formula & space group & system & method & remark & result \\
\hline
TaTe$_2$H & R3m, #160 & $\mathrm{Br_{Te}}$ center (site 2 of 2), 1 in every 32 substituted & HSE06+D3(BJ) & doubtful & energy of substitution 0.90 eV \\
intermetallic VNi$_5$In & P4/mmm, #123 & neutral antisite vanadium on the Ni sublattice (10-fold site), supercell of 28 atoms & LDA & - & DOS within ~0.4 eV of E$_F$ 0.772 states/eV per atom; spin polarization near E$_F$ 0.57 %; net spin magnetic moment per cell 1.594 μB; maximum site-projected spin moment 0.791 μB \\
CuZr$_4$C$_2$N & R$\bar{3}$m, #166 & - & MACE-MPA-0 (machine-learned potential) & - & G$_H$ 91.89 GPa; Young's modulus (Voigt–Reuss–Hill average) 231.1 GPa; elastic stiffness coefficient c$_{11}$ 331.9 GPa; elastic stiffness coefficient c$_{12}$ 104.6 GPa; elastic stiffness coefficient c$_{13}$ 85.31 GPa; elastic stiffness coefficient c$_{33}$ 236.5 GPa \\
YSc2In3N6 & Pmm2 & neutral Y-on-In antisite (site 1 of 3), 24-atom cell & r²SCAN & - & calculated largest E$_g$ near the Fermi energy 1.636 eV; calculated E$_{gap}$ (HOMO-LUMO) 1.636 eV \\
SnZn$_2$GeAs$_4$(100) slab & I$\bar{4}$, #82 & t$_{film}$ = 8.6 Å & GGA-PBEsol & - & specific surface energy 0.84 J/m² \\
SnAg$_2$S$_2$Se(100) slab & Cmc2$_1$, #36 & t$_{film}$ = 18.3 Å & HSE & - & E$_{vac}$ − E$_{VBM}$ 5.87 eV \\
Ag$_3$PSe$_4$ & Pmn2$_1$, #31 & $\mathrm{Au_{Ag}}$ center (site 2 of 2), 1 in every 12 substituted & r²SCAN & - & energy of substitution 0.32 eV \\
intermetallic SrYZn$_2$Ga$_2$ & P$\bar{3}$m1, #164 & neutral $\mathrm{Ga_{Y}}$ center, relative to the pure elements, supercell of 24 atoms & GGA-PBEsol & - & defect formation enthalpy ΔH$_f$ 2.39 eV \\
AlAsS4 & I-4 & - & HSE & doubtful & directional harmonic mean hole mass ⟨1/m$_h$*⟩⁻¹ 1.347 m₀ \\
LaCuNiGe2 & P4/nmm & (100) surface, 4.2 Å film & GGA-PBEsol & - & specific surface energy 1.31 J/m² \\
intermetallic K$_3$NaAu$_2$Bi$_2$ & Pm, #6 & - & GGA-PBEsol & - & E$_{form}$ -0.37 eV atom⁻¹ \\
SrMg4Ge3 & P4/mmm & neutral Ge vacancy (5-fold site), 32-atom cell, from the pure elements & GGA-PBEsol & - & defect formation enthalpy ΔH$_f$ 1.64 eV \\
Co5NiSe8 & I-4m2 & neutral O interstitial, 28-atom cell & r2SCAN+rVV10 & - & DOS within ~0.4 eV of E$_F$ 0.551 states/eV per atom \\
niobium telluride (NbTe$_3$) & - & $\mathrm{Ta_{Nb}}$ center in a sheet, 1 in every 8 substituted & GGA-PBEsol & - & work function φ 4.80 eV \\
intermetallic Mo$_2$CoNi & I4/mmm, #139 & - & PBEsol+DMFT & - & largest long-lived d-shell local moment in the paramagnetic state 0.487 μB; maximum instantaneous local moment of a d shell 1.760 μB \\
Bi$_3$As$_5$Se$_{12}$ & Pm, #6 & - & LDA & doubtful: it includes the strain energy of another functional's geometry & E$_{form}$ -0.12 eV atom⁻¹ \\